DFT results

F-terminated Si(100)-(2×1) (one F per dimer atom), etch step (*Si)2(*SiF)SiF + HF(g) → (*Si)2SiF2 + *SiHF (HF breaking the Si-Si dimer bond; biaxially strained by +2%), 1.23 nm² surface cell by r2SCAN+rVV10 → difference in outward supercell dipole between the transition state and the starting surface (TS minus surface) 0.18 e Å, transition-state Hirshfeld charge of the reacting fluorine atom -0.05 e, transition-state Hirshfeld charge of the reacting hydrogen atom 0.13 e, change in surface-normal dipole per cell with products adsorbed vs. the pre-reaction surface (outward positive) 0.11 e Å
Al$_2$O$_3$(0001) (α phase, clean surface), O atom (bonded to H and C) of intact adsorbed acetic acid, adsorbed at a surface density of 0.73 × 10¹⁴ per cm² by r2SCAN+rVV10 (remark: at best metastable, as a reacted form is lower) → O–H bond length 0.97 Å, O–C bond length 1.32 Å, height relative to the topmost heavy atom of the surface before adsorption 4.3 Å
4H-SiC(0001), with one H on each top Si atom, after adsorbing 6.1 O per nm², reaction H2O(g) → O(surface) + H2(g), 0.98 nm² surface cell by rev-vdW-DF2//r2SCAN+rVV10 (remark: r2SCAN+rVV10 missed its lab check on metals; a rebuilt layer, which a real surface needn't reach; on the hexagonally stacked one of this polytype's two terraces; this coverage is unstable against its neighbours, or a lower structure was missed) → coverage-averaged reaction energy, 0 → this coverage -1.23 eV
gaseous SiMe3(CH2Ph), name: (benzyl)trimethylsilane by ωB97M-V without VV10//ωB97X-D3(BJ) → molecular dipole moment 0.62 D